DFT results

DFT (PBEsol) gives rhombohedral AlCdAsS in R3m a min. optical phonon freq. at Γ (imag. as negative) of 55.10 cm⁻¹.
DFT (PBEsol) gives Sc2TiGeC in P4/mmm a min. optical phonon freq. at Γ (imag. as negative) of 110.1 cm⁻¹.
HSE06 hybrid DFT predicts that orthorhombic Ge4SSe3 in Pmmm has a min. optical phonon freq. at Γ (imag. as negative) of -143.0 cm⁻¹.
DFT (PBEsol) predicts that rhombohedral IrRbS2 in R-3m (with the lattice vectors of KIrS2) has a min. optical phonon freq. at Γ (imag. as negative) of 93.11 cm⁻¹, an average high-frequency dielectric constant of 9.444 and an orientationally averaged refractive index in the long-wavelength limit of 3.073.
r2SCAN meta-GGA gives 15R-ZnS (uniaxial strain ∥ [1-100]: -3%) a min. optical phonon freq. at Γ (imag. as negative) of 47.98 cm⁻¹, an average high-frequency dielectric constant of 5.410 and an orientationally averaged refractive index in the long-wavelength limit of 2.326. In the lab, unstrained ZnS (zincblende, F-43m) shows an electronic permittivity of 5.105 (polycrystal, CVD multispectral grade, high-frequency limit). In the lab, unstrained ZnS (β, cubic, F-43m) shows a refractive index of 2.368 (single crystal, at 589 nm).
PET-MAD-S 1.6 (machine-learned potential) gives rhombohedral GaRuSr2 in R3m ((0001) plane strained biaxially by -0.75%) a min. optical phonon freq. at Γ (imag. as negative) of 74.06 cm⁻¹.
DFT (PBEsol) predicts that orthorhombic ZnCdSeTe in I2_12_12_1 has a min. optical phonon freq. at Γ (imag. as negative) of 43.59 cm⁻¹.
DFT (PBEsol) predicts that cubic MgO in Fm-3m (+4.5% shear deformation between [001] and [110]) has a min. optical phonon freq. at Γ (imag. as negative) of 384.4 cm⁻¹, an average high-frequency dielectric constant of 3.251 and an orientationally averaged refractive index in the long-wavelength limit of 1.803. Experiment gives unstrained MgO (Fm-3m) an electronic permittivity of 2.95 (square of refractive index) and a refractive index of 1.737 (polycrystal, at 587.6 nm, hot-pressed).